Computed values

Formula	Symmetry	Case	Functional	Remark	Result
Cr2In4Se7S	Cm, no. 8	-	HSE06	-	N(E) within ~0.4 eV of EF 0.197 states/eV per atom; degree of spin polarisation around EF 14.53 %; maximum local spin moment 3.327 μB
Mg2In5Bi	Pbam	-	PET-MAD-S 1.6 (machine-learned potential)	-	volume 25.1 A^3/atom
W3SeS5	Cm, no. 8	-	HSE06+D3(BJ)	doubtful: it includes the strain energy of another functional's geometry	ΔH_mix relative to WS2 (R3m) and WSe2 (R3m) 0.977 meV per atom
high-pressure clinoenstatite (MgSiO3)	-	Ge_{Si} defect, 1/12 substitution	PET-OMat-S (machine-learned potential)	-	energy of substitution 3.38 eV